DFT results

According to RPBE on r²SCAN geometries, K diffusion by exchange with a vacancy in NbN (space group P-6m2) (Nb-site substitutional–vacancy pair, vacancy also on the Nb site) (remark: the same calculation in r2SCAN missed its lab check; a structure wasn't relaxed in its final electronic state) has an activation energy of diffusion at a fixed vacancy concentration of 2.11 eV.
At the optB86b-vdW on r²SCAN geometries level, a Ta_Ni center in Ni3Si (space group Pm-3m) (rich limits from the elemental reference phases or the onset of spontaneous vacancy formation, neglecting secondary compound phases) (remark: not checked against measurements) shows a solution energy (Ni-rich, Ta from bulk Ta) of 0.96 eV and a solution energy (Si-rich, Ta from bulk Ta) of 0.36 eV.
At the harmonic transition-state theory on r²SCAN+rVV10//rev-vdW-DF2 level, HCOOH* dissociation to CHOH* + O* on PF3/Mo(110) with 3.6 PF3 species/nm² (periodic surface cell of 1.12 square nanometres) (remark: the same calculation in rev-vdW-DF2 missed its lab check on clean surfaces' barriers) shows a log10 of the forward rate constant in s⁻¹ (200 °C) of 9.0, a log10 of the forward rate constant in s⁻¹ (300 °C) of 9.7, a log10 of the forward rate constant in s⁻¹ (400 °C) of 10.3 and a log10 of the backward rate constant in s⁻¹ (300 °C, per site at unit coverages) of -1.4.
At the LAK on r²SCAN geometries level, an O atom (bonded to 1 In and 2 Ga; 3.34 Å from the defect) at an O vacancy (charge 0; the missing O was bonded to 3 In and 1 Ga; nearest metals In at 1.5 Å, In at 2.4 Å, Ga at 2.5 Å, In at 2.6 Å and In at 2.8 Å) in a-InGaO (In:Ga = 3:1) (remark: such values missed their lab check; a learned potential made the glass; it may ionize in a larger cell; includes a lasting rearrangement of the glass) shows a quadrupole coupling C_Q of ¹⁷O of 5.43 MHz.
At the r²SCAN with HSE06 band edges level, a Mg_La center in cubic La2O3 (at the 8a Wyckoff position, CN = 6 (O), d_avg = 2.45 Å, growth conditions most favourable for incorporation, Δμ(Mg) = -4.85 eV, Δμ(La) = -7.53 eV, zero = pure element) (remark: not checked against measurements) shows a formation energy with Fermi level at valence band top (charge +2) of 1.10 eV, a formation energy with Fermi level at valence band top (charge +1) of 1.81 eV, a formation energy with Fermi level at valence band top (charge 0) of 3.14 eV, a formation energy with Fermi level at valence band top (charge -1) of 4.14 eV and a formation energy with Fermi level in mid gap of 1.68 eV.
According to PBEsol (partly with r²SCAN force constants) + T-matrix and Boltzmann transport, a Sn_C center in 3C-SiC (space group F-43m) (charge state +3, 3 unpaired electrons, free-carrier scattering neglected, defect concentration 1 × 10²⁰ cm⁻³) (remark: the same calculation in r2SCAN missed its lab check on dopants that give free carriers; the defect's scattering is probably a little low; leaves out scattering by the defect's spin or reorientation; from a small supercell, whose images affect the defect strongly) has a mean phonon-defect scattering rate (2 THz) of 4.5 ns⁻¹, a mean phonon-defect scattering rate (3 THz) of 890 ns⁻¹, a mean phonon-defect scattering rate (4 THz) of 44 ns⁻¹, a mean phonon-defect scattering rate (6 THz) of 54 ns⁻¹, a mean phonon-defect scattering rate (8 THz) of 160 ns⁻¹ and a mean phonon-defect scattering rate (12 THz) of 170 ns⁻¹.
At the ωB97M-V//ωB97X-D3(BJ) level, the gas-phase dissociative ionization e⁻ + Te(NH2)(OtBu) → Te(OtBu) + NH2⁺ + 2 e⁻ (remark: not checked against measurements) shows a thermochemical threshold energy at 0 K of 13.50 eV.
At the HSE06-D3(BJ)//r²SCAN+rVV10 level, the reaction SrBr* + F* + HBr(g) → SrBr2* + HF(g) at a top Sr atom (originally bonded to 7 F) on (111) facet of SrF2 (in-plane supercell area: 1.29 nm2) (remark: not checked against measurements; a state may be metastable) shows a reaction energy of the ligand's uptake of -0.36 eV.
At the rev-vdW-DF2//r²SCAN+rVV10 level, the reaction HCl(g) → Cl(surface) + 1/2 H2(g) on In0.5Ga0.5As(110) + 1.4 Cl/nm² (adsorbed on the bare surface) (in-plane supercell area: 1.46 nm2) (remark: r2SCAN+rVV10 missed its lab check on metals; a rebuilt layer, which a real surface needn't reach; the alloy is an ordered stand-in) shows a mean reaction energy (from zero up to this coverage) of -0.88 eV.
At the r²SCAN + one-dimensional multiphonon theory with HSE06 coupling level, vanadium (V, which isn't a vacancy) on Zn's site in wurtzite ZnO (space group P63mc) (net spin 1 μB at charge +2 and 2 μB at charge +1) (remark: from an extrapolated curve; other routes probably dominate; such values missed their lab check badly, and real capture can be far faster) shows a direct multiphonon capture cross-section at 300 K (electron capture at charge +2) of 3.8e-17 cm².
At the DD-RSH-CAM level, a Ta_Ga center in luzonite Ga3AlAs4 (chemically ordered alloy) (remark: spin-orbit coupling matters here, and is left out; less sure for a partly filled d or f shell) shows a transition level above valence band (+1/0) of 0.72 eV and a transition level below conduction band (+1/0) of 1.17 eV.
At the r²SCAN ΔSCF on HSE06 geometries level, a Zr atom (bonded to 5 O at 2.03 to 2.14 Å; 2.1 Å from the defect's centre; 0.9 Å into the amorphous ZrO2 from the interface) at an O vacancy (charge 0; 1.9 Å into the amorphous ZrO2 from the interface) in a stack of amorphous ZrO2 on amorphous Al2O3 (remark: atoms' shifts narrowly missed their lab check; one small model of the interface) shows a core-level Zr 3d binding-energy shift (relative to the mean line inside the amorphous ZrO2 without the defect) of -1.03 eV.
At the rev-vdW-DF2 level, the elementary step CHCHCCHCHC* + * → CHCHCCHCH* + C* on Rh(100) shows a C-C distance in the transition state (breaking bond) of 1.63 Å, a magnitude of the transition state's imaginary frequency (rigid slab) of 185 cm-1, a net Bader charge on the adsorbate in the transition state of -0.93 e and a zero-point correction to the forward barrier of -0.06 eV.
According to r²SCAN, a Zn atom (with a share of the trapped electrons; neighbours O at 1.94 and 1.99 Å; H at 1.88 Å; nearest metal Zn at 2.76 Å; 1.88 Å from the defect) at an O vacancy holding one H (charge -1; as H on metal; the missing O was bonded to 1 In and 2 Zn; nearest metals Zn at 1.8 Å, In at 2.4 Å, Zn at 2.4 Å, In at 3.4 Å and Zn at 3.7 Å) in a-InZnO (In:Zn = 1:1) (remark: not checked against measurements; a learned potential made the glass; it may ionize in a larger cell; metals trap two of the electrons, and in HSE06 such forms are almost never as stable as charge +1; without the cell's charged background, about 0.2 eV higher per unit of positive charge; with the core hole its sign may differ) has an initial-state Zn 1s binding-energy shift (relative to its element's mean in the defect-free film) of 0.70 eV and an initial-state Zn 1s binding-energy shift (relative to the same atom without the defect) of 0.98 eV.
At the r²SCAN level, an O atom (bonded to 2 In and 1 Ga; 3.37 Å from the defect) at interstitial H (charge -1; as a hydroxyl; nearest metals Ga at 2.3 Å, Ga at 2.5 Å, Ga at 2.5 Å, Ga at 2.6 Å and In at 3.0 Å) in a-InGaO (In:Ga = 1:2) (remark: not checked against measurements; a learned potential made the glass; metals trap two of the electrons, and in HSE06 such forms are almost never as stable as charge +1; includes a lasting rearrangement of the glass; without the cell's charged background, about 0.2 eV higher per unit of positive charge; with the core hole its sign may differ) shows an initial-state O 1s binding-energy shift (relative to its element's mean in the defect-free film) of -0.30 eV and an initial-state O 1s binding-energy shift (relative to the same atom without the defect) of -0.06 eV.
According to HSE, interstitial Cu in alpha-Al2O3 (space group R-3c) (net spin 1 μB at charge 0 and 0 μB at charge -1, in a metastable form at charge 0) (remark: one charge is never the lowest (negative U); one vibration describes it poorly; such values missed their lab check) has a Huang Rhys factor (charge 0, from the geometry of charge -1) of 61, an effective phonon energy (charge 0, along the 0/-1 configuration coordinate) of 33 meV, a Huang Rhys factor (charge -1, from the geometry of charge 0) of 34, an effective phonon energy (charge -1, along the 0/-1 configuration coordinate) of 49 meV and an emission width at 0 K (hole capture at charge -1) of 0.68 eV.
According to RPBE on r²SCAN geometries, Y diffusion by exchange with a vacancy in Nb4N3 (space group I4/mmm) (Nb-substitutional, in a pair with V_Nb, rich limits at Δμi = 0 or zero vacancy formation energy, whichever is reached first, without other compounds) (remark: the same calculation in r2SCAN missed its lab check; diffusion in real samples may be far faster) has an activation energy of diffusion with equilibrium vacancies (Nb-rich) of 4.89 eV and an activation energy of diffusion with equilibrium vacancies (N-rich) of 3.52 eV.
At the optB88-vdW//rev-vdW-DF2 level, TiCpCl3 adsorbed on Al-terminated γ-TiAl(110) precovered with 17.5 Al per nm² (1.37 nm² cell) (remark: the same calculation in rev-vdW-DF2 missed its lab check on clean surfaces; an adsorbed state may be short-lived; it binds differently on the clean surface) shows a change in adsorption energy from the clean surface (positive if weaker) of -0.25 eV.
At the LAK on r²SCAN geometries level, a Zn atom (bonded to 4 O; to 5 O without the defect; 3.83 Å from the defect) at an O vacancy (charge 0; the missing O was bonded to 2 Ga and 1 Zn; nearest metals Ga at 1.6 Å, Zn at 1.7 Å, Ga at 2.2 Å, Ga at 2.6 Å and In at 3.3 Å) in amorphous In-Ga-Zn-O (In:Ga:Zn = 1:4:1) (remark: such values missed their lab check; a learned potential made the glass) shows a quadrupole coupling C_Q of ⁶⁷Zn of 22.2 MHz.
According to HSE06 on r²SCAN+rVV10 geometries, the GaS/Ga2Te3 heterobilayer with polar α-In2Se3-type Ga2Te3 ((2×2)/(√3×√3)R30° supercell, polar layer strained to match, polarization pointing toward GaS on its tetrahedral side) (remark: not checked against measurements) has a theoretical band gap of 0.8 eV.
At the rev-vdW-DF2//r²SCAN+rVV10 level, the etch step *Zr + *OH + HF(g) + H2O(g) → *Zr-F + H2O(g) + H2O(g) (HF turning OH into H2O, with H2O as the proton's relay) on hydroxylated m-ZrO2(-111), 2.3 terminal OH, 2.3 bridging OH and 2.3 H2O nm⁻² (lateral cell size: 1.33 nm²) (remark: not checked against measurements; a better way to the gas may need less; no saddle was found; the barrier from the intact adsorbed state is unknown) shows an overall barrier (largest rise from any state to a later one, desorption included) of 1.69 eV.
According to rev-vdW-DF2, the band of the Si-O stretch of OH bonded to Si (mixed with the bend of OH bonded to Si; motion of the slab's own bonds; 8 modes per cell) at the reacting site before the step O-H* + SiMe3Cl → O-SiMe2Cl* + CH4 on α-cristobalite SiO2(101) with a single-silanol density of 4.9 nm⁻² (slab model with a cell area of 1.6 nm²) has a mean length of the stretching bonds of 1.644 Å.
According to r²SCAN ΔSCF on r²SCAN+rVV10 geometries, an O atom (in C5O5W; bonded to C; O-C 1.16 Å; one of 4 alike) of reacted W(CO)6 (split into C5O5W (on Pd) and CO (on Pd)) on clean (111) surface of palladium (surface concentration Γ = 0.95 nm⁻²) (remark: its lab check passed, but had no case like this; other products may be lower) has a core-level O 1s binding energy (from the Fermi level, calibrated to one measured line) of 531.20 eV.
According to r²SCAN with HSE06 band edges, a Br_O center in ζ-Nb2O5 (Wyckoff site 4e with 2 Nb neighbors at an average distance of 1.93 Å, chemical potentials set to those of the pure elements) (remark: not checked against measurements) has a formation energy with Fermi level in mid gap of 2.75 eV and a most stable charge with Fermi level in mid gap of 1 e.